Simulation summary

Si (silicon), H interstitial, net charge +1 e / DFT-r2SCAN (remark: rough, as an atom is too loosely held to be harmonic) / minimum principal value of the onsite force-constant tensor Φii of the hydrogen atom 0.3 eV/Å² / intermediate principal value of the onsite force-constant tensor Φii of the hydrogen atom 0.3 eV/Å² / on-site force constant of H along the stiffest direction 16.6 eV/Å²
GaP (gallium phosphide), H interstitial, net charge -1 e / DFT-HSE06 / minimum principal value of the onsite force-constant tensor Φii of the hydrogen atom 2.5 eV/Å² / intermediate principal value of the onsite force-constant tensor Φii of the hydrogen atom 2.5 eV/Å² / on-site force constant of H along the stiffest direction 6.2 eV/Å²
Ge (germanium), H interstitial, net charge -1 e / DFT-PBEsol (remark: from a small supercell, whose images affect the defect strongly; the host's gap nearly or wholly closes in this functional; sensitive to a small gap between the defect's levels) / minimum principal value of the onsite force-constant tensor Φii of the hydrogen atom 1.6 eV/Å² / intermediate principal value of the onsite force-constant tensor Φii of the hydrogen atom 1.6 eV/Å² / on-site force constant of H along the stiffest direction 6.3 eV/Å²
InP (indium phosphide), H incorporated on the P sublattice, relaxed off-site H configuration, +2 charge state / DFT-r2SCAN / minimum principal value of the onsite force-constant tensor Φii of the hydrogen atom 1.2 eV/Å² / intermediate principal value of the onsite force-constant tensor Φii of the hydrogen atom 1.6 eV/Å² / on-site force constant of H along the stiffest direction 2.2 eV/Å²
AlAs (aluminum arsenide), H incorporated on the As sublattice, charge-neutral defect, H relaxed from the lattice site to an interstitial-like position next to a vacancy / DFT-PBEsol / minimum principal value of the onsite force-constant tensor Φii of the hydrogen atom 1.3 eV/Å² / intermediate principal value of the onsite force-constant tensor Φii of the hydrogen atom 1.5 eV/Å² / on-site force constant of H along the stiffest direction 5.0 eV/Å²
α-Al2O3 (R-3c), interstitial H, charge +1 / DFT-HSE06 / minimum principal value of the onsite force-constant tensor Φii of the hydrogen atom 2.9 eV/Å² / intermediate principal value of the onsite force-constant tensor Φii of the hydrogen atom 6.1 eV/Å² / on-site force constant of H along the stiffest direction 35.9 eV/Å²
wurtzite InN (P63mc), H on N's site, charge +2 / DFT-PBEsol (remark: the host's gap nearly or wholly closes in this functional; rough, as an atom is too loosely held to be harmonic) / minimum principal value of the onsite force-constant tensor Φii of the hydrogen atom 1.1 eV/Å² / intermediate principal value of the onsite force-constant tensor Φii of the hydrogen atom 1.1 eV/Å² / on-site force constant of H along the stiffest direction 1.2 eV/Å²
GaN (gallium nitride), H incorporated on the N sublattice, charge-neutral defect, H relaxed from the lattice site to an interstitial-like position next to a vacancy / DFT-r2SCAN / minimum principal value of the onsite force-constant tensor Φii of the hydrogen atom 2.2 eV/Å² / intermediate principal value of the onsite force-constant tensor Φii of the hydrogen atom 2.5 eV/Å² / on-site force constant of H along the stiffest direction 11.6 eV/Å²
β-gallium oxide (C2/m), H incorporated on the O sublattice, 3-fold O site with 2 tetrahedral Ga neighbors, q = +1 / DFT-HSE06 / minimum principal value of the onsite force-constant tensor Φii of the hydrogen atom 2.1 eV/Å² / intermediate principal value of the onsite force-constant tensor Φii of the hydrogen atom 4.3 eV/Å² / on-site force constant of H along the stiffest direction 8.2 eV/Å²
AlN (aluminum nitride), H incorporated on the N sublattice, net charge +2 e / DFT-PBEsol / minimum principal value of the onsite force-constant tensor Φii of the hydrogen atom 2.3 eV/Å² / intermediate principal value of the onsite force-constant tensor Φii of the hydrogen atom 2.9 eV/Å² / on-site force constant of H along the stiffest direction 2.9 eV/Å²
ZnO (zinc oxide), H interstitial, net charge +1 e / DFT-HSE06 (remark: its small supercell probably lowers the symmetry; rough, as an atom is too loosely held to be harmonic) / minimum principal value of the onsite force-constant tensor Φii of the hydrogen atom 1.2 eV/Å² / intermediate principal value of the onsite force-constant tensor Φii of the hydrogen atom 1.2 eV/Å² / on-site force constant of H along the stiffest direction 52.7 eV/Å²
α-beryllium oxide, H interstitial, net charge -1 e / DFT-r2SCAN / minimum principal value of the onsite force-constant tensor Φii of the hydrogen atom 10.2 eV/Å² / intermediate principal value of the onsite force-constant tensor Φii of the hydrogen atom 15.4 eV/Å² / on-site force constant of H along the stiffest direction 15.4 eV/Å²
ZnInGaO4 (indium gallium zinc oxide) (R3m), H incorporated on the O sublattice, ordered model, O site coordinated by 1 Ga and 3 Zn, charge state +1 / DFT-HSE06 / minimum principal value of the onsite force-constant tensor Φii of the hydrogen atom 2.4 eV/Å² / intermediate principal value of the onsite force-constant tensor Φii of the hydrogen atom 3.2 eV/Å² / on-site force constant of H along the stiffest direction 3.4 eV/Å²
MgO (magnesium oxide), H interstitial, net charge -1 e / DFT-PBEsol / on-site IFC of H (isotropic) 10.0 eV/Å²
diamond (carbon), H substitutional, neutral, off-center H, 1 unpaired electron / DFT-HSE06 (remark: its small supercell probably lowers the symmetry; from a small supercell, whose images affect the defect strongly) / minimum principal value of the onsite force-constant tensor Φii of the hydrogen atom 5.6 eV/Å² / intermediate principal value of the onsite force-constant tensor Φii of the hydrogen atom 6.3 eV/Å² / on-site force constant of H along the stiffest direction 33.0 eV/Å²
zinc-blende AlP (F-43m), H on P's site, neutral, H relaxed off the site, like an interstitial beside a vacancy / DFT-PBEsol / minimum principal value of the onsite force-constant tensor Φii of the hydrogen atom 1.3 eV/Å² / intermediate principal value of the onsite force-constant tensor Φii of the hydrogen atom 1.5 eV/Å² / on-site force constant of H along the stiffest direction 6.2 eV/Å²
4H-silicon carbide, H incorporated on the C sublattice, 4H, C k site, +1 charge state, off-center H / DFT-HSE06 (remark: from a small supercell, whose images affect the defect strongly; rough, as an atom is too loosely held to be harmonic) / minimum principal value of the onsite force-constant tensor Φii of the hydrogen atom 2.3 eV/Å² / intermediate principal value of the onsite force-constant tensor Φii of the hydrogen atom 2.9 eV/Å² / on-site force constant of H along the stiffest direction 11.2 eV/Å²
AlSb (aluminum antimonide), H interstitial, net charge -1 e / DFT-r2SCAN / minimum principal value of the onsite force-constant tensor Φii of the hydrogen atom 1.9 eV/Å² / intermediate principal value of the onsite force-constant tensor Φii of the hydrogen atom 3.7 eV/Å² / on-site force constant of H along the stiffest direction 4.6 eV/Å²
rutile tin dioxide (P4_2/mnm), H incorporated on the O sublattice, net charge +1 e / DFT-r2SCAN (remark: rough, as a distortion around the defect is nearly unstable) / minimum principal value of the onsite force-constant tensor Φii of the hydrogen atom 2.3 eV/Å² / intermediate principal value of the onsite force-constant tensor Φii of the hydrogen atom 2.4 eV/Å² / on-site force constant of H along the stiffest direction 4.1 eV/Å²
zincblende GeSi, H interstitial, ordered cell, defect charge +1 / DFT-HSE06 (remark: rough, as an atom is too loosely held to be harmonic) / minimum principal value of the onsite force-constant tensor Φii of the hydrogen atom 0.4 eV/Å² / intermediate principal value of the onsite force-constant tensor Φii of the hydrogen atom 0.4 eV/Å² / on-site force constant of H along the stiffest direction 15.5 eV/Å²